DFT results

formula	system	method	remark	result
HfSi/Si(111) interface, with As segregated at the interface	-	r2SCAN with HSE06 band edges	this method failed its lab check	electron barrier 0.11 eV; hole barrier 1.01 eV
monolayer h-BN on Mo(100)	-	r2SCAN+rVV10 with HSE06 band edges	-	electron barrier 1.875 eV; hole barrier 3.746 eV
A15 Cr3Si(100) on a tetragonal ZnP2(001) substrate	-	r2SCAN+rVV10 with HSE06 band edges	this method failed a lab check: a barrier's change between two metals on one substrate	electron barrier 0.96 eV; hole barrier 1.16 eV
Hf2Nd2O7/Si stack	-	r2SCAN with hybrid band edges	a learned potential made the glass; this method failed its lab check; 4f levels left out	electron barrier 1.567 eV; hole barrier 2.965 eV
Cl in an interstitial site at the interface between NiSi2(110) and the Si(110) substrate	1.59×10¹⁴ per cm²	DFT (r2SCAN)	another sort of site lies lower; an idealized interface; this method failed its lab check	electron barrier 0.43 eV; hole barrier 0.35 eV
Pnma FeB(110) on I-4 ZnAl2Te4(100)	-	r2SCAN+rVV10 with HSE06 band edges	this method failed a lab check: a barrier's change between two metals on one substrate	electron barrier 1.38 eV; hole barrier 0.81 eV
fcc Pd(110) on an antifluorite Mg2Si(111) substrate	-	r2SCAN+rVV10 with HSE06 band edges	this method failed a lab check: a barrier's change between two metals on one substrate	electron barrier 0.26 eV; hole barrier 0.28 eV
ZrIr3/GaAs(100) interface	-	r2SCAN with HSE06 band edges	this method failed its lab check	electron barrier 0.25 eV; hole barrier 0.97 eV
Sn(100) on top of BaWO4(101) (scheelite type)	-	r2SCAN+rVV10 with HSE06 band edges	-	electron barrier 2.57 eV
Cd(0001) on top of HfSiO4(100) (zircon type)	-	r2SCAN+rVV10 with HSE06 band edges	-	electron barrier 2.06 eV
ML α-In2Se3 (tetrahedral In down) contacted by Pd(100)	-	r2SCAN+rVV10 with HSE06 band edges	the sheet didn't stay whole; this method failed a lab check: a barrier's change between two contacts, against spectra	electron barrier 0.208 eV; hole barrier 1.329 eV
P4/mmm FeNi(101) on P-3m1 SrMg2Bi2(0001)	-	r2SCAN+rVV10 with HSE06 band edges	this method failed a lab check: a barrier's change between two metals on one substrate	electron barrier 0.39 eV